{"formula": "Sr₂Ag₂PAs", "sg": "P-6m2", "xc": "HSE06", "CBM effective mass [mₑ]": 0.06}
{"formula": "ScSbSe", "sg": "P4/nmm", "xc": "PBEsol", "remark": "without LO-TO splitting", "highest phonon wavenumber at q = 0 (without LO–TO splitting) [cm-1]": 255}
{"formula": "CsSnFBr₂", "sg": "P2₁/m", "case": "under an applied pressure of 3 GPa", "xc": "LDA", "volume [Å³ per atom]": 25.4}
{"formula": "Ba₄CuAg₇", "sg": "Fmm2", "xc": "PBEsol", "bulk modulus B [GPa]": 40}
{"formula": "Ti₄CSb₂P", "sg": "P-3m1", "xc": "HSE06", "volume [Å³ per atom]": 16.0}
{"formula": "AgMg₂GaO₄", "sg": "I-42m", "xc": "HISS", "theoretical energy gap [eV]": 3.33}
{"formula": "LiTaSe₂", "sg": "P-6m2", "xc": "PBEsol", "ΔHf [eV atom⁻¹]": -0.97}
{"formula": "M-YTaO4", "sg": "C2/c", "xc": "HSE06+BSE", "binding energy of the first direct exciton [eV]": 0.895, "lowest bright exciton energy [eV]": 5.295, "589 nm refractive index with excitonic contributions included": 2.170}
{"formula": "SnAs₄Se₇", "sg": "P-3m1", "xc": "HSE06", "theoretical energy gap [eV]": 0.48}
{"formula": "B₅As₂Sb₃", "sg": "Imm2", "xc": "PBEsol", "remark": "without LO-TO splitting", "highest phonon wavenumber at q = 0 (without LO–TO splitting) [cm-1]": 663}
{"formula": "Ba₄Au₂AsP", "sg": "P2/m", "xc": "HSE06", "ΔHf [eV atom⁻¹]": -0.99}
{"formula": "CsRbLi₄Br₆", "sg": "C2/m", "xc": "r²SCAN", "ΔHf [eV atom⁻¹]": -1.92}
{"formula": "Hg5Cu", "sg": "P4/mmm", "xc": "r2SCAN+D4+SOC", "ΔHf [eV atom⁻¹]": 0.08}
{"formula": "Mn3PtAs", "sg": "P-4m2", "xc": "HISS", "volume [Å³ per atom]": 21.4}
{"formula": "SrRuP", "sg": "P4/nmm", "xc": "r²SCAN", "volume [Å³ per atom]": 24.5}
{"formula": "anhydrous copper nitroprusside (FeCuC₅N₆O)", "case": "-1.2% (001) biaxial strain", "xc": "SevenNet-l3i5+D3(BJ) (machine-learned potential)", "volume [Å³ per atom]": 19.5}